First-principles data

crystal, space group, case, theory, remark, result
Li2AgAl, F-43m, -, r2SCAN, not checked against measurements, share of the projected density of states at the Fermi level (Al p orbitals) 67 %
the gas-phase dissociative electron attachment e⁻ + Pd(OH) → Pd + OH⁻, -, -, ωB97M-V//ωB97X-D3(BJ), not checked against measurements, thermochemical threshold energy at 0 K 0.47 eV
"amorphous SiO2 of ordinary density, built by bond switching", -, "one triplet O2 molecule, at one cell's bottleneck, in a ring of 7 Si and 7 O atoms, centred 2.44 Å from the nearest atom of the undisturbed glass, closest contact O to O 2.51 Å, at the transition state", r2SCAN+rVV10, the glass is a bond-switching model; the search can miss sites where the gas takes an electron or reacts, harmonic wavenumber of the guest with the glass held still (highest mode) 1620 cm-1; harmonic wavenumber of the guest with the glass held still (2nd highest mode) 250 cm-1; harmonic wavenumber of the guest with the glass held still (3rd highest mode) 200 cm-1; harmonic wavenumber of the guest with the glass held still (4th highest mode) 190 cm-1; harmonic wavenumber of the guest with the glass held still (5th highest mode) 160 cm-1
β-Si3N4, P63/m, "interstitial N, charge 0, spin 1/2, about Cs symmetry", HSE06, -, net spin on all the N atoms 0.94 electrons; net spin on all the Si atoms 0.06 electrons